Simulation summary

With DFT (r2SCAN), we obtain for an O atom (bonded to 3 Ga; 2.73 Å from the defect) at an O vacancy holding one H (charge -1; as H on metal; the missing O was bonded to 3 Ga; nearest metals Ga at 2.0 Å, Ga at 2.0 Å, Ga at 2.6 Å, Ga at 2.7 Å and Ga at 3.0 Å) in amorphous Ga2O3 (remark: such values missed their lab check; a learned potential made the glass; metals trap two of the electrons) an electric quadrupole coupling constant C_Q of the O-17 nucleus of 5.44 MHz and an electric field gradient asymmetry parameter of 0.35.
Calculations on an O atom (bonded to 3 In; 3.81 Å from the defect) at an O vacancy holding one H (charge +1; as H on metal; the missing O was bonded to 4 In; nearest metals In at 2.0 Å, In at 2.2 Å, In at 2.4 Å, In at 2.6 Å and In at 3.3 Å) in In-Ga-O in the amorphous phase (In:Ga at. ratio 3:1) with HSE06 on r2SCAN geometries (remark: such values missed their lab check; a learned potential made the glass) yield an electric quadrupole coupling constant C_Q of the O-17 nucleus of 4.90 MHz.
Calculations on an O atom (bonded to 2 In and 1 Ga; 2.92 Å from the defect) at an O vacancy (charge 0; the missing O was bonded to 2 In and 2 Ga; nearest metals Ga at 1.6 Å, Ga at 1.7 Å, In at 2.6 Å, In at 2.8 Å and Ga at 3.4 Å) in In-Ga-O in the amorphous phase (In:Ga at. ratio 2:1) with LAK on r2SCAN geometries (remark: such values missed their lab check; a learned potential made the glass; includes a lasting rearrangement of the glass) yield an electric quadrupole coupling constant C_Q of the O-17 nucleus of 4.72 MHz.
Calculations on an O atom (bonded to 3 In at 2.02 to 2.05 Å) in amorphous In-Ga-Zn oxide (In:Ga:Zn = 10:1:1) (defect-free, quenched sample 7) with HSE06 on r2SCAN geometries (remark: such values missed their lab check; a learned potential made the glass) yield an electric quadrupole coupling constant C_Q of the O-17 nucleus of 3.83 MHz.
Calculations on an O atom (bonded to 3 Ga; to 1 In and 2 Ga without the defect; 2.36 Å from the defect) at an O vacancy (charge +2; the missing O was bonded to 1 In and 2 Ga; nearest metals Ga at 2.1 Å, Ga at 2.4 Å, Ga at 2.8 Å, In at 3.2 Å and Ga at 3.4 Å) in In-Ga-O in the amorphous phase (In:Ga at. ratio 1:2) with DFT (r2SCAN) (remark: such values missed their lab check; a learned potential made the glass; includes a lasting rearrangement of the glass) yield an electric quadrupole coupling constant C_Q of the O-17 nucleus of 6.48 MHz and an electric field gradient asymmetry parameter of 0.47.
Calculations on an O atom (bonded to 3 In and 1 Ga at 1.88 to 2.37 Å) in amorphous In-Ga-Zn-O (In:Ga:Zn = 2:1:3) (pristine, quenched model 4) with DFT (r2SCAN) (remark: such values missed their lab check; a learned potential made the glass; the sign means little, as η is near 1) yield an electric quadrupole coupling constant C_Q of the O-17 nucleus of 2.11 MHz and an electric field gradient asymmetry parameter of 0.94.
Calculations on an O atom (bonded to 1 In and 3 Ga; to 1 In and 2 Ga without the defect; 3.67 Å from the defect) at interstitial H (charge -1; as a hydroxyl; nearest metals Ga at 2.6 Å, In at 2.7 Å, Ga at 2.8 Å, Ga at 3.1 Å and Ga at 3.2 Å) in In-Ga-O in the amorphous phase (In:Ga at. ratio 1:5) with DFT (r2SCAN) (remark: such values missed their lab check; a learned potential made the glass; metals trap two of the electrons, and in HSE06 such forms are almost never as stable as charge +1; includes a lasting rearrangement of the glass) yield an electric quadrupole coupling constant C_Q of the O-17 nucleus of -2.16 MHz and an electric field gradient asymmetry parameter of 0.41.
With LAK on r2SCAN geometries, we obtain for an O atom (bonded to 2 In and 2 Zn; 3.59 Å from the defect) at interstitial H (charge +1; as a hydroxyl; nearest metals Zn at 2.5 Å, In at 2.6 Å, In at 2.7 Å, In at 2.9 Å and In at 3.1 Å) in amorphous In-Zn oxide (In:Zn = 5:1) (remark: such values missed their lab check; a learned potential made the glass) an electric quadrupole coupling constant C_Q of the O-17 nucleus of 2.37 MHz.
Calculations on an O atom (bonded to 4 Zn; 4.00 Å from the defect) at interstitial H (charge +1; as a hydroxyl; nearest metals Zn at 2.4 Å, Zn at 2.6 Å, Zn at 3.1 Å, Ga at 3.1 Å and Zn at 3.1 Å) in Ga-Zn-O in the amorphous phase (Ga:Zn at. ratio 1:5) with HSE06 on r2SCAN geometries (remark: such values missed their lab check; a learned potential made the glass) yield an electric quadrupole coupling constant C_Q of the O-17 nucleus of 2.10 MHz.
Calculations on an O atom (bonded to 1 Ga and 3 Zn at 1.89 to 2.04 Å) in Ga-Zn-O in the amorphous phase (Ga:Zn at. ratio 1:2) (pristine, quenched model 6) with HSE06 on r2SCAN geometries (remark: such values missed their lab check; a learned potential made the glass) yield an electric quadrupole coupling constant C_Q of the O-17 nucleus of -2.93 MHz.
With LAK on r2SCAN geometries, we obtain for an O atom (bonded to 2 In, 1 Ga and 1 Zn; 3.62 Å from the defect) at an O vacancy (charge +2; the missing O was bonded to 3 In and 1 Ga; nearest metals In at 2.0 Å, In at 2.2 Å, Ga at 2.4 Å, In at 2.8 Å and Zn at 3.6 Å) in amorphous InGaZnO4 of low density (4.75 g/cm³) (remark: such values missed their lab check; a learned potential made the glass; includes a lasting rearrangement of the glass) an electric quadrupole coupling constant C_Q of the O-17 nucleus of 2.86 MHz.
With HSE06 on r2SCAN geometries, we obtain for an O atom (bonded to 3 Ga at 1.86 to 2.07 Å) in amorphous In-Ga-Zn-O (In:Ga:Zn = 1:4:1) (pristine, quenched model 5) (remark: such values missed their lab check; a learned potential made the glass) an electric quadrupole coupling constant C_Q of the O-17 nucleus of 5.28 MHz.
Calculations on an O atom (bonded to 3 In and 1 Zn at 2.08 to 2.24 Å) in amorphous In-Ga-Zn-O (In:Ga:Zn = 1:3:6) (pristine, quenched model 7) with HSE06 on r2SCAN geometries (remark: such values missed their lab check; a learned potential made the glass) yield an electric quadrupole coupling constant C_Q of the O-17 nucleus of -3.22 MHz.
With HSE06 on r2SCAN geometries, we obtain for an O atom (bonded to 3 In and 1 Zn at 2.11 to 2.20 Å) in amorphous In-Ga-Zn-O (In:Ga:Zn = 1:2:1) (pristine, quenched model 8) (remark: such values missed their lab check; a learned potential made the glass) an electric quadrupole coupling constant C_Q of the O-17 nucleus of -2.00 MHz.
With HSE06 on r2SCAN geometries, we obtain for an O atom (bonded to 1 In, 1 Ga and 1 Zn; 3.71 Å from the defect) at an O vacancy holding one H (charge +1; as H on metal; the missing O was bonded to 2 Ga and 1 Zn; nearest metals Ga at 1.8 Å, Zn at 2.2 Å, Ga at 2.9 Å, Zn at 3.1 Å and Zn at 3.2 Å) in amorphous In-Ga-Zn-O (In:Ga:Zn = 1:1:2) (remark: such values missed their lab check; a learned potential made the glass; includes a lasting rearrangement of the glass) an electric quadrupole coupling constant C_Q of the O-17 nucleus of 4.13 MHz.
Calculations on an O atom (bonded to 1 In and 2 Ga; 2.87 Å from the defect) at an O vacancy with one H 2.1 Å away (charge -1; as H on metal; the missing O was bonded to 2 In and 1 Ga; the metals nearest to the vacant site are Ga at 1.6 Å, In at 2.0 Å, In at 2.2 Å, In at 3.7 Å and Ga at 3.7 Å) in In-Ga-O in the amorphous phase (In:Ga at. ratio 1:1) with HSE06 on r2SCAN geometries (remark: such values missed their lab check; a learned potential made the glass; it may ionize in a larger cell; metals trap two of the electrons, and in HSE06 such forms are almost never as stable as charge +1) yield an electric quadrupole coupling constant C_Q of the O-17 nucleus of 5.56 MHz.
Calculations on an O atom (bonded to 2 In and 1 Ga; 3.05 Å from the defect) at an O vacancy holding one H (charge +1; as H on metal; the missing O was bonded to 2 In and 1 Ga; nearest metals In at 1.9 Å, In at 2.1 Å, Ga at 2.7 Å, Ga at 3.1 Å and Ga at 3.4 Å) in amorphous In-Ga-Zn-O (In:Ga:Zn = 3:2:1) with DFT (r2SCAN) (remark: such values missed their lab check; a learned potential made the glass) yield an electric quadrupole coupling constant C_Q of the O-17 nucleus of 4.54 MHz and an electric field gradient asymmetry parameter of 0.58.
With DFT (r2SCAN), we obtain for an O atom (bonded to 1 Ga and 2 Zn at 1.82 to 1.95 Å) (the 3rd highest in coupling of 3 such) in Ga-Zn-O in the amorphous phase (Ga:Zn at. ratio 1:1) (pristine, quenched model 5) (remark: such values missed their lab check; a learned potential made the glass) an electric quadrupole coupling constant C_Q of the O-17 nucleus of 3.96 MHz and an electric field gradient asymmetry parameter of 0.06.
With DFT (r2SCAN), we obtain for an O atom (bonded to 3 Ga; 3.28 Å from the defect) at an O vacancy (charge +2; the missing O was bonded to 3 Ga; nearest metals Ga at 2.0 Å, Ga at 2.2 Å, Ga at 2.2 Å, Ga at 3.1 Å and Ga at 3.6 Å) in Ga-Zn-O in the amorphous phase (Ga:Zn at. ratio 5:1) (remark: such values missed their lab check; a learned potential made the glass; the sign means little, as η is near 1) an electric quadrupole coupling constant C_Q of the O-17 nucleus of 4.34 MHz and an electric field gradient asymmetry parameter of 0.90.
With DFT (r2SCAN), we obtain for an O atom (bonded to 3 Ga at 1.87 to 1.92 Å) in Ga-Zn-O in the amorphous phase (Ga:Zn at. ratio 2:1) (pristine, quenched model 6) (remark: such values missed their lab check; a learned potential made the glass) an electric quadrupole coupling constant C_Q of the O-17 nucleus of 6.67 MHz and an electric field gradient asymmetry parameter of 0.09.
With HSE06 on r2SCAN geometries, we obtain for an O atom (bonded to 3 In and 1 Zn; 3.06 Å from the defect) at an O vacancy (charge +2; the missing O was bonded to 4 In and 1 Zn; nearest metals In at 2.3 Å, In at 2.3 Å, Zn at 2.4 Å, In at 2.4 Å and In at 2.5 Å) in In-Zn-O in the amorphous phase (In:Zn at. ratio 2:1) (remark: such values missed their lab check; a learned potential made the glass) an electric quadrupole coupling constant C_Q of the O-17 nucleus of -3.53 MHz.
With LAK on r2SCAN geometries, we obtain for an O atom (bonded to 2 In and 2 Zn; 3.00 Å from the defect) at interstitial H (charge +1; as a hydroxyl; nearest metals Zn at 2.6 Å, In at 2.6 Å, In at 2.7 Å, In at 2.7 Å and In at 2.8 Å) in amorphous In-Ga-Zn-O (In:Ga:Zn = 5:1:3) (remark: such values missed their lab check; a learned potential made the glass) an electric quadrupole coupling constant C_Q of the O-17 nucleus of -1.63 MHz.
Calculations on an O atom (bonded to 2 In and 1 Zn; 2.85 Å from the defect) at an O vacancy (charge 0; the missing O was bonded to 3 In and 2 Zn; nearest metals Zn at 1.6 Å, In at 1.9 Å, In at 2.4 Å, Zn at 2.4 Å and In at 2.7 Å) in In-Zn-O in the amorphous phase (In:Zn at. ratio 1:2) with DFT (r2SCAN) (remark: such values missed their lab check; a learned potential made the glass; includes a lasting rearrangement of the glass) yield an electric quadrupole coupling constant C_Q of the O-17 nucleus of -3.34 MHz and an electric field gradient asymmetry parameter of 0.78.
With HSE06 on r2SCAN geometries, we obtain for an O atom (bonded to 1 In and 2 Ga; to 3 Ga without the defect; 3.76 Å from the defect) at interstitial H (charge -1; as a hydroxyl; nearest metals Ga at 2.1 Å, Ga at 2.3 Å, In at 2.4 Å, Zn at 2.7 Å and Zn at 3.2 Å) in amorphous In-Ga-Zn oxide (In:Ga:Zn = 2:3:1) (remark: such values missed their lab check; a learned potential made the glass; the structure isn't a minimum in HSE06; metals trap two of the electrons, and in HSE06 such forms are almost never as stable as charge +1) an electric quadrupole coupling constant C_Q of the O-17 nucleus of 4.90 MHz.
Calculations on an O atom (bonded to 4 In; 3.45 Å from the defect) at an O vacancy (charge 0; the missing O was bonded to 2 In and 2 Zn; nearest metals Zn at 1.4 Å, Zn at 1.5 Å, In at 2.4 Å, In at 2.6 Å and Zn at 3.6 Å) in amorphous In-Ga-Zn-O (In:Ga:Zn = 3:1:1) with HSE06 on r2SCAN geometries (remark: such values missed their lab check; a learned potential made the glass) yield an electric quadrupole coupling constant C_Q of the O-17 nucleus of 3.91 MHz.
With LAK on r2SCAN geometries, we obtain for an O atom (bonded to 1 In, 1 Ga and 1 Zn; 2.95 Å from the defect) at an O vacancy holding two H (charge +2; as one H on metal and a hydroxyl; the missing O was bonded to 4 Zn; nearest metals Zn at 1.9 Å, Zn at 1.9 Å, Zn at 2.0 Å, Zn at 2.0 Å and Ga at 3.6 Å) in amorphous In-Ga-Zn-O (In:Ga:Zn = 5:1:6) (remark: such values missed their lab check; a learned potential made the glass) an electric quadrupole coupling constant C_Q of the O-17 nucleus of 4.52 MHz.
With LAK on r2SCAN geometries, we obtain for an O atom (bonded to 3 In and 1 Zn; to 2 In and 1 Zn without the defect; 3.60 Å from the defect) at an O vacancy with one H 2.3 Å away (charge -1; as H on metal; the missing O was bonded to 1 In and 3 Zn; the metals nearest to the vacant site are In at 1.9 Å, Zn at 2.0 Å, Zn at 2.2 Å, Zn at 2.2 Å and In at 3.0 Å) in amorphous In-Zn oxide (In:Zn = 1:1) (remark: such values missed their lab check; a learned potential made the glass; it may ionize in a larger cell; metals trap two of the electrons, and in HSE06 such forms are almost never as stable as charge +1) an electric quadrupole coupling constant C_Q of the O-17 nucleus of 2.38 MHz.
Calculations on an O atom (bonded to 1 In and 3 Zn; 3.45 Å from the defect) at an O vacancy (charge 0; the missing O was bonded to 1 In and 3 Zn; nearest metals Zn at 1.6 Å, Zn at 2.1 Å, Zn at 2.3 Å, In at 2.6 Å and Zn at 3.3 Å) in In-Zn-O in the amorphous phase (In:Zn at. ratio 1:5) with DFT (r2SCAN) (remark: such values missed their lab check; a learned potential made the glass; the sign means little, as η is near 1) yield an electric quadrupole coupling constant C_Q of the O-17 nucleus of 2.24 MHz and an electric field gradient asymmetry parameter of 0.95.
Calculations on an O atom (bonded to 4 In; 3.98 Å from the defect) at interstitial H (charge +1; as a hydroxyl; nearest metals In at 2.5 Å, In at 2.6 Å, In at 2.6 Å, In at 3.0 Å and In at 3.4 Å) in amorphous In2O3 with DFT (r2SCAN) (remark: such values missed their lab check; a learned potential made the glass) yield an electric quadrupole coupling constant C_Q of the O-17 nucleus of 2.69 MHz and an electric field gradient asymmetry parameter of 0.78.
With HSE06 on r2SCAN geometries, we obtain for an O atom (bonded to 2 In and 1 Zn; to 3 In and 1 Zn without the defect; 3.62 Å from the defect) at an O vacancy (charge 0; the missing O was bonded to 2 In and 2 Ga; nearest metals In at 1.9 Å, Ga at 2.1 Å, Ga at 2.2 Å, In at 2.4 Å and Zn at 2.9 Å) in amorphous In-Ga-Zn-O (In:Ga:Zn = 2:1:2) (remark: such values missed their lab check; a learned potential made the glass; it may ionize in a larger cell) an electric quadrupole coupling constant C_Q of the O-17 nucleus of 5.33 MHz.
With LAK on r2SCAN geometries, we obtain for an O atom (of a hydroxyl; neighbours Zn at 2.03 Å (which has 4 O), Zn at 2.11 Å (3 O), Zn at 2.16 Å (4 O); H at 0.969 Å; 0.97 Å from the defect) at interstitial H (charge -1; as a hydroxyl; nearest metals Zn at 2.4 Å, Zn at 2.4 Å, Zn at 2.7 Å, Zn at 2.8 Å and Zn at 2.9 Å) in In-Zn-O in the amorphous phase (In:Zn at. ratio 1:3) (remark: such values missed their lab check; a learned potential made the glass; it may ionize in a larger cell; metals trap two of the electrons, and in HSE06 such forms are almost never as stable as charge +1; includes a lasting rearrangement of the glass) an electric quadrupole coupling constant C_Q of the O-17 nucleus of -7.30 MHz and an electric field gradient asymmetry parameter of 0.48.
Calculations on an O atom (bonded to 3 In and 1 Zn at 1.88 to 2.24 Å) in amorphous In-Ga-Zn oxide (In:Ga:Zn = 4:1:1) (defect-free, quenched sample 7) with DFT (r2SCAN) (remark: such values missed their lab check; a learned potential made the glass) yield an electric quadrupole coupling constant C_Q of the O-17 nucleus of -1.12 MHz and an electric field gradient asymmetry parameter of 0.44.